Simulation summary

Compound & Symmetry & System & Method & Remark & Result \\
\hline
monoclinic HfO$_2$ & P2$_1$/c & N-Ti pair (N$_\text{i}$–Ti$_\text{Hf}$), overall spin moment 1 μB when the defect charge is +2, 0 μB when it is +1 & DFT-r2SCAN & - & mass-weighted displacement ΔQ between the charge states (+2/+1) 3.25 amu^½ Å; largest displacement of an atom between the charge states (+2/+1) 0.48 Å \\
alpha-Al$_2$O$_3$ & - & Sc incorporated on the Al sublattice, overall spin moment 0 μB when the defect charge is 0, 1 μB when it is -1 & DFT-r2SCAN & - & mass-weighted displacement ΔQ between the charge states (0/-1) 1.10 amu^½ Å; largest displacement of an atom between the charge states (0/-1) 0.09 Å \\
hexagonal GaN & - & vacancy-Be pair (V$_\text{N}$–Be$_\text{Ga}$), overall spin moment 0 μB when the defect charge is +2, 1 μB when it is +1 & HISS & one charge is never the lowest (negative U) & mass-weighted displacement ΔQ between the charge states (+2/+1) 4.00 amu^½ Å; largest displacement of an atom between the charge states (+2/+1) 0.26 Å \\
3C-SiC & F$\bar{4}$3m & F incorporated on the C sublattice, overall spin moment 1 μB when the defect charge is +2, 0 μB when it is +1 & DFT-HSE06 & - & mass-weighted displacement ΔQ between the charge states (+2/+1) 4.38 amu^½ Å; largest displacement of an atom between the charge states (+2/+1) 0.71 Å \\
interstitial oxygen near the 4H-SiC(0001)/Al$_2$O$_3$ interface & - & 0.5 Å into the amorphous Al$_2$O$_3$ from interface 2, the C face, (000$\bar{1}$), of 4H-SiC against Al$_2$O$_3$, bonded to 3 Al at charge 0, bonded to 4 Al at charge -2 & DFT-HSE06 & one site in one model; includes a wider rearrangement of the stack; the defect moves or rebonds away from this site; not converged with the cell's size; its depth differs with its charge; this method missed its lab check; includes rebonding & mass-weighted displacement ΔQ between the charge states (0/-2) 17.7 amu^½ Å \\
beta-Si$_3$N$_4$ & - & Si-Al pair (Si$_\text{N}$–Al$_\text{Si}$), at the N site with 3 Si neighbors (average distance 1.73 Å), spin moment 1 μB in the +3 charge state and 0 μB in the +2 charge state, with the +2 charge state in a metastable structure & DD-r2SCAN & one charge is never the lowest (negative U) & mass-weighted displacement ΔQ between the charge states (+3/+2) 1.94 amu^½ Å; largest displacement of an atom between the charge states (+3/+2) 0.26 Å \\
monoclinic ZrO$_2$ & - & Ag incorporated on the Zr sublattice, total magnetic moment 1 μB for q = +2 and 0 μB for q = +1, metastable configuration at q = +1 & DFT-HSE06 & the same atoms are lower as another defect & mass-weighted displacement ΔQ between the charge states (+2/+1) 2.36 amu^½ Å; largest displacement of an atom between the charge states (+2/+1) 0.13 Å \\
tetragonal GeO$_2$ & - & Cr incorporated on the Ge sublattice, overall spin moment 1 μB when the defect charge is +1, 2 μB when it is 0 & DD-r2SCAN & - & mass-weighted displacement ΔQ between the charge states (+1/0) 0.94 amu^½ Å; largest displacement of an atom between the charge states (+1/0) 0.06 Å \\
zincite (ZnO) & - & vacancy-Ag pair (V$_\text{Zn}$–Ag$_\text{Zn}$), overall spin moment 2 μB when the defect charge is +1, 1 μB when it is 0 & HISS & the spin is unsure & mass-weighted displacement ΔQ between the charge states (+1/0) 3.33 amu^½ Å; largest displacement of an atom between the charge states (+1/0) 0.21 Å \\
interstitial hydrogen near the interface of SiO$_2$ with Si$_{0.75}$Ge$_{0.25}$(110) pseudomorphically strained to Si & - & 0.3 Å deep in Si$_{0.75}$Ge$_{0.25}$ from interface 1, bonded to 2 Si in the +1 charge state and to 1 Si in the -1 state & DFT-HSE06 & one site in one model; a metastable level; its rebonding leaves an atom further out short of a bond; this method missed its lab check; includes rebonding & mass-weighted displacement ΔQ between the charge states (+1/0) 5.7 amu^½ Å \\
beta-Ga$_2$O$_3$ & - & H-C pair (H$_\text{i}$–C$_\text{O}$), 3-fold Ga-coordinated O site, mean distance 1.91 Å, total magnetic moment 1 μB for q = 0 and 0 μB for q = -1 & DFT-r2SCAN & one charge is never the lowest (negative U) & mass-weighted displacement ΔQ between the charge states (0/-1) 2.14 amu^½ Å; largest displacement of an atom between the charge states (0/-1) 0.13 Å \\
zinc-blende SiGe & F-43m & Sb on Si's site next to a vacancy of Si, an ordered alloy, net spin 0 μB at charge +1 and 1 μB at charge 0 & DD-r2SCAN & the same atoms are lower as another defect; the spin is unsure & mass-weighted displacement ΔQ between the charge states (+1/0) 2.24 amu^½ Å; largest displacement of an atom between the charge states (+1/0) 0.11 Å \\